DFT results

| crystal | symmetry | case | functional | remark | result | experiment |
|---|---|---|---|---|---|---|
| Cu (copper) | - | - | PBE+D3 | - | mean density of states in a window of roughly ±0.2 eV centred on EF 0.298 states/eV per atom; average Fermi velocity 11.13 10⁵ m/s | - |
| orthorhombic tin(II) selenide | Pnma | ultrathin sheet, 1L | PET-OMat-S (machine-learned potential) | doubtful: it includes the strain energy of another functional's geometry | formation energy -0.41 eV per atom | - |
| orthorhombic SnLaLiP2 | Pmmm | neutral P-site vacancy, 30-atom cell, μi = μi(pure element) | AM05 | doubtful: it includes the strain energy of another functional's geometry | defect formation enthalpy ΔHf 1.08 eV | - |
| MgO | Fm-3m | (001) surface, 12.8 Å film | PW91 | - | electron affinity χ 1.67 eV | MgO (Fm-3m): electron affinity 1 eV |
| ZrPtGe | F-43m | (110) surface, 10.8 Å film | WC | - | ionization potential 3.69 eV | - |
| (010)-oriented monoclinic Ni3PdSi4 surface | P21/m | 3.4 Å thick | PBE | - | workfunction 4.52 eV | - |
| rhombohedral Sn2PbAu2Mg | R3m | Ge replacing Sn (3-fold site), 7.14% Ge doping | PBEsol | - | a 4.582 Å; length of lattice vector c 23.88 Å; average distance from the impurity site to the 3 nearest atoms 2.667 Å; relative change in volume per atom -0.598 % | - |
| delafossite CoPtO2 | - | - | LDA | - | average Fermi velocity 5.420 10⁵ m/s | - |
| Pt2Mo | - | thin (001)-oriented layer, ≈12 Å thick, Pt → Ni substitution at the outermost Pt sites | PBEsol | - | theoretical E_gap 0.00 eV | - |
| SnSiO4 | P21/c | (010) surface, 9.1 Å film | HSE06@PBE | - | ionization potential 9.19 eV | - |
| monoclinic In4Te2SeS | Pm | ultrathin sheet, 1L | HSE06@PBE | - | theoretical lowest direct bandgap 1.598 eV | - |
| (001)-oriented theta-aluminium oxide surface | - | 11.0 Å thick | rigid-ion Morse (force field) | - | surface energy 2.45 J/m² | Al2O3 (phase not stated): mean surface energy 0.905 J/m² (polycrystal) |
| GeSi3 | C2/m | (001) surface, 13.4 Å film, hydrogen-capped | HSE06@PBE | - | theoretical lowest direct bandgap 1.823 eV | - |
| Nb3CN2 | P-6m2 | neutral Nb vacancy (next to 6 N), 24-atom cell | r²SCAN | - | average outward displacement of the defect's nearest neighbors 0.110 Å; largest atomic shift in the host crystal 0.125 Å | - |
| (111)-oriented bcc gold surface | - | 16.2 Å thick | PBE | - | mean density of states in a window of roughly ±0.2 eV centred on EF 0.272 states/eV per atom | - |
| rhombohedral Ga3AlMgCdO8 | R3m | - | PBEsol | doubtful | hole effective mass (harmonic mean over directions) 1.118 mₑ | - |